Computed values

## A-lanthanum oxide, zinc substituting for lanthanum, charge +2, spin 3/2, about C3v symmetry, nucleus: La with 7 O at 2.30 to 2.70 Å, 2.7 Å from the atom with the most spin, mean of 3 alike
PBEsol on HSE06 geometries results
remark: a lower, rearranged state exists; the ground state is unsure; the isotropic part lacks core polarization
¹³⁹La isotropic hyperfine coupling constant: -8.93 MHz
b(¹³⁹La) (A∥ = a_iso + 2b): 8.22 MHz